{"formula": "IrPtGe2Si2", "sg": "R-3m", "xc": "optB88-vdW", "N(E) within ~0.2 eV of EF [states/eV per atom]": 0.217}
{"formula": "Co-Pt-Ni compound Co2PtNi", "sg": "P4/mmm", "case": "(001) plane strained biaxially by -2.4%, remaining dimensions unchanged", "xc": "PBEsol+SOC", "N(E) within ~0.2 eV of EF [states/eV per atom]": 1.004, "largest single-site spin moment (m_max) [μ_B]": 1.685, "maximum absolute m_orb over all atomic sites [μ_B]": 0.083}